{"compound": "Cu2HgSnSe2S2", "space_group": "C2", "system": "(110) facet", "method": "r²SCAN", "surface energy per unit area [J m-2]": 0.40}
{"compound": "ThFe4Co", "space_group": "P-6m2", "system": "(30-31) facet", "method": "r²SCAN", "surface energy per unit area [J m-2]": 2.04}
{"compound": "La3AuO", "space_group": "Pnma", "system": "(001) facet", "method": "r²SCAN", "surface energy per unit area [J m-2]": 0.99}
{"compound": "MgCoGe2", "space_group": "Cmcm", "system": "(112) facet, no spin", "method": "r²SCAN", "surface energy per unit area [J m-2]": 1.06}